Computed values

We ran SCAN+rVV10 on La₂SeSAt₂ (space group Cm, no. 8) and found that its mixing enthalpy with respect to R3̄m LaSAt and R3̄m LaSeAt is 12.10 meV atom⁻¹.